DFT results

At the r²SCAN+U level, lanthanum nickel oxide (La$_{19}$Ni$_{11}$O$_{40}$) (P1) shows a formation energy of -2.92 eV per atom.

According to HSE06+D3, Cs$_8$As$_2$Se$_9$ (P-1) has a formation energy of -1.03 eV per atom.

According to r²SCAN, niobium chromium silicide (Nb$_2$Cr$_3$Si) (P6$_3$/mmc) has a formation energy of -0.23 eV per atom.

According to r²SCAN+U, MnTeO$_5$ (P2$_1$/c) has a formation energy of -1.29 eV per atom.